DFT results

Compound & Symmetry & Case & Method & Result \\
\hline
Ga2GeO5 & P-6 & - & r2SCAN & bulk elastic modulus 105 GPa \\
GaS2 & P-1, #2 & - & DD-r2SCANH with spin-orbit coupling & theoretical energy band gap 2.66 eV \\
BiMo6Te6I & R-3, #148 & - & rev-vdW-DF2 & mean atomic volume 25.6 Å³ per atom \\
Cu2CdSnTe3Se & Cm, #8 & - & r2SCAN+rVV10 & ρ 6.02 g/cm3; E_compound − E_competing phases 25 meV/atom; crystal binding energy relative to isolated atoms 3.19 eV per atom \\
ScCo2Ge & Fm-3m & (210) surface & r2SCAN & workfunction 3.80 eV \\
Rh4Pd4Zn6Te & P4mm & - & r2SCAN & mean atomic volume 14.7 Å³ per atom \\
Ca7Cu8NiO16 & Pmm2, #25 & - & r2SCAN+U & mean atomic volume 11.6 Å³ per atom \\
Mn8CoNiPt6 & Cmcm, #63 & - & r2SCAN & magnetic moment per atom 0.00 μB per atom \\
gallium monoxide (GaO) & Imm2, #44 & - & r2SCAN & ρ 4.65 g/cm3; E_compound − E_competing phases 37 meV/atom; crystal binding energy relative to isolated atoms 4.57 eV per atom \\
KSr7As3Te3 & R3 & - & r2SCAN+rVV10 & bulk elastic modulus 36 GPa \\
W9S17 & C2/m, #12 & (001) facet, slab: large & the study of adsorption in HSE06 (starting from r2SCAN+rVV10's structures) & HSE06 adsorption energy of CO -0.49 eV \\
C15 CaNi2 & Fd-3m, #227 & - & r2SCAN & bulk elastic modulus 101 GPa \\